| compound | space group | system | functional | remark | result |
|---|---|---|---|---|---|
| In3AlS6 | R3 | - | PET-OMat-S+D3(BJ) (machine-learned potential) | - | ΔH_f -0.78 eV atom⁻¹ |
| vacancy-ordered double perovskite rubidium hexabromostannate(IV) | Fm-3m, no. 225 | neutral Sn vacancy defect, supercell size: 36 atoms | PBE | doubtful: the cell's symmetry or starting geometry may have kept it from a lower structure | average outward displacement of the defect's nearest neighbors -0.057 Å; maximum change in position of a host atom 0.144 Å |
| hafnium cobalt nickel silicide HfCoNiSi2 | I-4m2, no. 119 | Pd atom occupying a Co lattice site, on 1 of 5 sublattice sites | PBE | - | average DOS within approximately ±0.4 eV of the Fermi level 0.594 states/eV per atom; spin polarization ratio near the Fermi energy -1.94 %; highest spin magnetic moment among all atomic sites 0.425 μB |
| scandium manganese silicide ScMnSi | P-62m, no. 189 | - | LAK | - | average DOS within approximately ±0.4 eV of the Fermi level 0.588 states/eV per atom; spin polarization ratio near the Fermi energy -23.53 %; highest spin magnetic moment among all atomic sites 2.998 μB |